Simulation summary

tetragonal Ti$_{2}$N (space group #136), Al interstitial defect
functional: PBEsol on r2SCAN geometries
remark: not checked against measurements
solution energy of Al relative to bulk Al: 4.52 eV